Simulation summary

formula	symmetry	functional	result
monoclinic Mg1 O8 V3	Cm	r2SCAN+U shifted to the HSE06 gap	n(0) 2.48; high-frequency dielectric constant 6.14; n at 589 nm 2.51; Δn(λ → ∞) 0.162; birefringence (λ = 589 nm) 0.890; E_onset (direct absorption, α = 1/μm) 1.94 eV
RbNpSnTe3	P21/m	r2SCAN+rVV10 shifted to the HSE06 gap	n(0) 2.84; high-frequency dielectric constant 8.06; n at 589 nm 3.54; Δn(λ → ∞) 0.619; birefringence (λ = 589 nm) 1.426; E_onset (direct absorption, α = 1/μm) 1.61 eV
C8H11NO7	P-1	r2SCAN+rVV10	elastic modulus c24 20.3 GPa; elastic modulus c25 1.4 GPa; elastic modulus c26 -3.9 GPa; elastic modulus c34 37.4 GPa; elastic modulus c35 4.1 GPa; elastic modulus c36 -0.1 GPa
La3Y2Bi3	P63/mcm	r2SCAN+rVV10	net magnetization 0.00 Bohr magnetons per atom